Calculated properties

When AlEt3 adsorbed on bare TiN(111), ending in Ti (non-dissociative adsorption, θ = 1.08 nm⁻²) is calculated with r2SCAN+rVV10 (remark: the program warned about an electronic state; the slab's magnetism is unchecked; the slab's magnetism is probably much exaggerated; at best metastable, as a reacted form is lower in r2SCAN+rVV10), the shortest Al-Ti bond length between adsorbate and surface is 2.67 Å, the shortest C-Ti bond length between adsorbate and surface is 2.42 Å, the shortest H-Ti bond length between adsorbate and surface is 1.96 Å, the largest change in aluminum-carbon bond length on adsorption is 0.165 Å, the largest change in carbon-hydrogen bond length on adsorption is 0.145 Å and the largest C-C bond length change, adsorbed minus free molecule is 0.015 Å. When AlH/γ-TiAl(110) (Al-terminated) is calculated with rev-vdW-DF2, the minimum adsorbate–surface Al–Ti distance is 2.57 Å, the shortest adsorbate-surface Al-Al bond length is 2.83 Å and the Al–H bond length in the adsorbate is 1.59 Å. We ran rev-vdW-DF2 on AlCl2I adsorbate on Al3Ti(110), Al-terminated and found that its minimum adsorbate–surface Al–Ti distance is 2.71 Å, its shortest adsorbate-surface Al-Al bond length is 2.92 Å, its minimum adsorbate–surface Cl–Al distance is 2.38 Å, its Al–Cl bond length in the adsorbate is 2.37 Å and its Al–I bond length in the adsorbate is 2.59 Å. We ran vdW-DF2 on Al(CH3)2Cl/Ti(0001) (clean surface) (non-dissociative adsorption, θ = 0.84 nm⁻²) (remark: at best metastable, as a reacted form is lower in r2SCAN+rVV10) and found that its shortest Al-Ti bond length between adsorbate and surface is 2.72 Å.